First-principles data

In3AlAs4 (P-43m), Bi on Al's site, an ordered alloy / G0W0 from r2SCAN + r2SCAN+rVV10 relaxation energies (remark: spin-orbit coupling matters here, and is left out; not converged with the cell's size; not checked against measurements) / transition level ε(0/1+) measured from the VBM 0.68 eV
low quartz (silicon dioxide), S–Sn defect pair (SO–SnSi), ground-state structure at each charge state q / HSE06 hybrid DFT (remark: not checked against measurements) / transition level ε(0/1+) measured from the VBM 1.24 eV / pressure coefficient of the (+1/0) transition level relative to the valence band maximum 109 meV/GPa / d[E_C − ε(+1/0)]/dP -4 meV/GPa
rutile germanium oxide (P4₂/mnm), Ba replacing Ge (BaGe) / G0W0 from r2SCAN + r2SCAN relaxation energies (remark: the host's gap may be too narrow; not converged with the cell's size; not checked against measurements) / transition level ε(1−/0) measured from the VBM 1.51 eV / transition level ε(2−/1−) measured from the VBM 2.21 eV
hafnon (hafnium orthosilicate), Sc replacing Hf (ScHf), total magnetic moment 1 μB for q = 0 and 0 μB for q = -1 / DD-r2SCAN (remark: the same atoms are lower as another defect) / transition level ε(1−/0) measured from the VBM 1.12 eV / transition level ε(1−/0) measured down from the CBM 7.46 eV
Si (elemental silicon), Al–Al defect pair (AlSi–AlSi), total magnetic moment 1 μB for q = -1 and 0 μB for q = -2 / HISS (remark: the pair isn't bound at some charges; this method missed its lab check) / transition level ε(2−/1−) measured from the VBM 1.29 eV / transition level ε(2−/1−) measured down from the CBM 0.13 eV
ordered In₀.₂₅Al₀.₇₅P (P4̄3m), Pt interstitial defect (Ptᵢ), chemically ordered alloy / r2SCAN with HSE06 band edges (remark: a lower state may be missing; spin-orbit coupling matters here, and is left out; less sure for a partly filled d or f shell; a charge may not be stable; the host's gap may be too narrow) / transition level ε(1+/2+) measured from the VBM 0.15 eV / transition level ε(1+/2+) measured down from the CBM 2.25 eV
single La impurity atom in glassy SiOₓ with x = 1.75, most stable site in each amorphous cell, cell-averaged / r2SCAN meta-GGA (remark: not checked against measurements; the glass is a bond-switching model) / transition level ε(1+/3+) measured from the VBM 1.00 eV / transition level ε(0/1+) measured from the VBM 3.62 eV
rock-salt lead sulphide, Cu interstitial defect (Cuᵢ) / HSE06 + a hydrogenic model with r2SCAN's band mass (remark: a lower state may be missing; spin-orbit coupling matters here, and is left out; less sure for a partly filled d or f shell; this method missed its lab check) / transition level ε(0/1+) measured from the VBM 0.80 eV / transition level ε(0/1+) measured down from the CBM 0.00 eV [measured: PbS (Fm-3m): defect level below the conduction band 0.02 eV (for Cu, donor, interstitial, Hall effect)]
luzonite-type Ga₀.₇₅Al₀.₂₅As, Ru interstitial defect (Ruᵢ), chemically ordered alloy / G0W0 from r2SCAN + r2SCAN relaxation energies (remark: a lower state may be missing; less sure for a partly filled d or f shell; not converged with the cell's size; not checked against measurements) / transition level ε(1+/2+) measured from the VBM 0.52 eV
zinc-blende AlAs (F-43m), vanadium (V, which isn't a vacancy) on Al's site, in its lowest form at each charge / r2SCAN meta-GGA (remark: not checked against measurements) / transition level ε(1−/0) measured from the VBM 1.62 eV / pressure coefficient of the (0/-1) transition level relative to the valence band maximum 18 meV/GPa / d[E_C − ε(0/-1)]/dP -37 meV/GPa
zeta-niobia, Hf replacing Nb (HfNb) / r2SCAN with HSE06 band edges (remark: spin-orbit coupling matters here, and is left out; less sure for a partly filled d or f shell; the host's gap is unsure; this method missed its lab check) / transition level ε(1−/1+) measured from the VBM 1.09 eV / transition level ε(1−/1+) measured down from the CBM 2.97 eV
bixbyite scandium(III) oxide, F–F defect pair (FO–FO), ground-state structure at each charge state q / DD-r2SCAN (remark: not checked against measurements) / transition level ε(1−/0) measured from the VBM 6.00 eV / pressure coefficient of the (0/-1) transition level relative to the valence band maximum 15 meV/GPa / d[E_C − ε(0/-1)]/dP -7 meV/GPa
InGaZnO4 (P2/m), Hf on In's site next to a vacancy of Ga, with its cations ordered, on the In site with 6 O neighbours at a mean 2.19 Å, net spin 2 μB at charge 0 and 1 μB at charge -1 / DD-r2SCAN (remark: one charge is never the lowest (negative U)) / transition level ε(1−/0) measured from the VBM 1.76 eV / transition level ε(1−/0) measured down from the CBM 2.32 eV
ordered Mg₀.₂₅Zn₀.₇₅Se (P4̄3m), Cu replacing Zn (CuZn), chemically ordered alloy / r2SCAN with HSE06 band edges (remark: less sure for a partly filled d or f shell; the host's gap may be too narrow; this method missed its lab check) / transition level ε(0/1+) measured from the VBM 0.32 eV / transition level ε(0/1+) measured down from the CBM 2.32 eV / transition level ε(1−/0) measured from the VBM 0.99 eV / transition level ε(1−/0) measured down from the CBM 1.65 eV
In_P in free-standing monolayer phosphorene / r2SCAN+rVV10+SOC (remark: such values missed their lab check) / transition level ε(1−/0) measured from the VBM 1.22 eV / transition level ε(1−/0) measured down from the CBM -0.19 eV / vacuum-referenced (0/-1) charge transition level -3.98 eV
GaAs (gallium(III) arsenide), Be–vacancy defect pair (BeGa–VGa), total magnetic moment 2 μB for q = -2 and 1 μB for q = -3 / HSE06 hybrid DFT (remark: the pair isn't bound at some charges) / transition level ε(3−/2−) measured from the VBM 0.67 eV / transition level ε(3−/2−) measured down from the CBM 0.68 eV